Simulation summary

compound  space group  method  largest spin moment on one atom [μB]
MnSb2F12  P-1  r2SCAN+rVV10  4.622